{"compound": "α-quartz SiO₂(10-10) with a vicinal silanol density of 7.6 nm⁻²", "system": "etch step (*O)2Si(OH)2 + H2O(g) → (*O)Si(OH)3 + *OH (H2O breaking the Si-O back bond; once the site has reacted with 1 H2O), 1.31 nm² cell", "method": "r2SCAN+rVV10", "remark": "this method missed its lab check on barriers; a higher saddle may lie on the way", "activation barrier relative to the adsorbed reactants [eV]": 1.73, "relative TS energy (separated reactants = 0) [eV]": 1.05, "reverse activation barrier [eV]": 1.10}
{"compound": "Ge(100)-(2×1) with one SH and one H on each dimer, all SH on the same side of the dimer row", "system": "etch step (*Ge)2(*GeH)Ge(SH) + HBr(g) → (*Ge)2GeBr(SH) + *GeH2 (HBr breaking the Ge-Ge dimer bond), at a site where one Ge atom starts bonded to S at 2.26, Ge at 2.45, Ge at 2.46, Ge at 2.50 Å, 1.28 nm² cell", "method": "HSE06-D3(BJ)//r2SCAN+rVV10", "remark": "r2SCAN+rVV10 missed its lab check on barriers; a lower path may exist", "activation barrier relative to the adsorbed state [eV]": 1.31, "transition-state energy vs. reactants at infinite separation [eV]": 0.91, "reverse activation barrier, Ea,rev [eV]": 1.03}